{"formula": "amorphous Sc2O3", "case": "C on Sc's site, mean over sites, Fermi level at the valence band's top, against graphite and hcp Sc", "xc": "DFT-r2SCAN", "remark": "the same calculation in HSE06 failed its lab check; a learned potential made the glass", "ΔEf (charge state +1) [eV]": 5.33, "ΔEf (charge state 0) [eV]": 8.97, "ΔEf (charge state -1) [eV]": 11.48}